Calculated properties

[ωB97M-V//ωB97X-D3(BJ)] gas-phase dissociation ZrCl3(OtBu)⁺ → ZrCl3⁺ + OtBu (remark: not checked against measurements): reaction energy for dissociation at 0 K = 3.09 eV
[ωB97M-V//ωB97X-D3(BJ)] reaction BCl(NH3)⁺(g) → BCl⁺(g) + NH3(g) (remark: not checked against measurements): reaction energy for dissociation at 0 K = 3.51 eV
[ωB97M-V//ωB97X-D3(BJ)] the gas-phase dissociation ScCl2(SH)⁺ → ScCl(SH) + Cl⁺ (remark: not checked against measurements): reaction energy for dissociation at 0 K = 8.48 eV
[ωB97M-V//ωB97X-D3(BJ)] the gas-phase dissociation InCl3(AsH3)⁺ (in loosely held pieces) → InCl2(AsH3) + Cl⁺ (remark: not checked against measurements; DFT may falsely share the charge between the ion's pieces): reaction energy for dissociation at 0 K = 7.37 eV
[ωB97M-V//ωB97X-D3(BJ)] the gas-phase dissociation MnMe(CO)3⁺ → MnMe(CO)2⁺ + CO (remark: not checked against measurements; far from the other functionals; a ground state's spin is unsure): reaction energy for dissociation at 0 K = 0.59 eV
[ωB97M-V//ωB97X-D3(BJ)] loss of F⁻ from gaseous MoF4⁻ to give MoF3 (remark: not checked against measurements): reaction energy for dissociation at 0 K = 3.60 eV
[ωB97M-V//ωB97X-D3(BJ)] gas-phase dissociation ZrF4(PMe3)⁺ → ZrF3(PMe3) + F⁺ (remark: not checked against measurements): reaction energy for dissociation at 0 K = 15.67 eV
[ωB97M-V//ωB97X-D3(BJ)] the gas-phase dissociation AlF3(PMe3)⁺ (in loosely held pieces) → AlF2(PMe3) + F⁺ (remark: not checked against measurements): reaction energy for dissociation at 0 K = 15.54 eV
[ωB97M-V//ωB97X-D3(BJ)] gas-phase dissociation Mo(C4H6)(CO)⁺ → Mo(CO)⁺ + 1,3-C4H6, ligand: butadiene (remark: not checked against measurements; unsure, as CCSD(T) disagrees; a ground state's spin is unsure): reaction energy for dissociation at 0 K = 2.42 eV
[ωB97M-V//ωB97X-D3(BJ)] gas-phase dissociation i-C3F7OCH3⁻ (in loosely held pieces) → i-C3F7⁻ + OCH3, parent molecule: heptafluoroisopropyl methyl ether (remark: not checked against measurements): reaction energy for dissociation at 0 K = 1.97 eV
[ωB97M-V//ωB97X-D3(BJ)] fragmentation of gas-phase RhH(PF3)4⁺ to PF3⁺ and neutral RhH(PF3)3 (remark: not checked against measurements): reaction energy for dissociation at 0 K = 4.40 eV
[ωB97M-V//ωB97X-D3(BJ)] gas-phase dissociation Hf(OMe)4(PH3)⁺ (rearranged) → Hf(OMe)3(PH3)⁺ + OCH3 (remark: not checked against measurements): reaction energy for dissociation at 0 K = 1.85 eV
[ωB97M-V//ωB97X-D3(BJ)] the gas-phase dissociation GaOBr⁺ → GaBr⁺ + O (remark: not checked against measurements): reaction energy for dissociation at 0 K = 2.73 eV
[ωB97M-V//ωB97X-D3(BJ)] the gas-phase dissociation ZnCpCl⁺ (rearranged) → ZnCl + Cp⁺ (remark: not checked against measurements): reaction energy for dissociation at 0 K = 2.69 eV
[ωB97M-V//ωB97X-D3(BJ)] loss of H⁻ from gaseous SnH2Br⁻ to give SnHBr (remark: not checked against measurements): reaction energy for dissociation at 0 K = 3.44 eV
[ωB97M-V//ωB97X-D3(BJ)] fragmentation of gaseous TaHCl4⁺ to TaHCl3⁺ and a neutral Cl atom (remark: not checked against measurements): reaction energy for dissociation at 0 K = 1.63 eV
[ωB97M-V//ωB97X-D3(BJ)] CH + H⁺ dissociation channel of isolated CH2⁺ (remark: not checked against measurements): reaction energy for dissociation at 0 K = 7.47 eV
[ωB97M-V//ωB97X-D3(BJ)] the gas-phase dissociation LaBr2(NH2)⁺ → LaBr(NH2)⁺ + Br (remark: not checked against measurements): reaction energy for dissociation at 0 K = 1.39 eV
[ωB97M-V//ωB97X-D3(BJ)] the gas-phase dissociation SiMe2(OEt)2⁺ → SiMe2(OEt)⁺ + OEt (remark: not checked against measurements; a structure keeps a stray imaginary mode): reaction energy for dissociation at 0 K = 1.80 eV
[ωB97M-V//ωB97X-D3(BJ)] gas-phase dissociation SH(OiPr)⁻ → SH + OiPr⁻ (remark: not checked against measurements): reaction energy for dissociation at 0 K = 1.15 eV
[ωB97M-V//ωB97X-D3(BJ)] gas-phase dissociation ZnCl(OEt)⁻ → Zn(OEt)⁻ + Cl (remark: not checked against measurements): reaction energy for dissociation at 0 K = 3.57 eV
[ωB97M-V//ωB97X-D3(BJ)] CFBrI + Br⁺ dissociation channel of isolated CFBr2I⁺ (remark: not checked against measurements): reaction energy for dissociation at 0 K = 4.48 eV
[ωB97M-V//ωB97X-D3(BJ)] loss of H⁻ from gaseous PH2I⁻ to give PHI (remark: not checked against measurements): reaction energy for dissociation at 0 K = 3.70 eV
[ωB97M-V//ωB97X-D3(BJ)] gas-phase dissociation InH2(hmds)⁺ → InH2⁺ + hmds, hmds: bis(trimethylsilyl)amido (remark: not checked against measurements): reaction energy for dissociation at 0 K = 2.47 eV